DFT results

PBEsol on HSE06 geometries run on beta-Ga₂O₃ (C2/m, No. 12), Zn(Ga)–Fe(Ga) complex, charge state +1, total spin 3/2, Ga sites with CN = 4 (avg. Ga–O 1.84 Å) and CN = 6 (avg. 2.00 Å), point group ≈ C1 (remark: the ground state is unsure) finished: combined contribution of all iron atoms to the net spin magnetisation = 2.14 electrons, combined contribution of all gallium atoms to the net spin magnetisation = 0.03 electrons, combined contribution of all oxygen atoms to the net spin magnetisation = 0.80 electrons, combined contribution of all zinc atoms to the net spin magnetisation = 0.02 electrons
PBEsol on HSE06 geometries run on wurtzite GaN (P63mc), Fe on Ga's site next to interstitial N, charge 0, spin 2, about Cs symmetry finished: combined contribution of all iron atoms to the net spin magnetisation = 3.00 electrons, combined contribution of all gallium atoms to the net spin magnetisation = 0.14 electrons, combined contribution of all nitrogen atoms to the net spin magnetisation = 0.86 electrons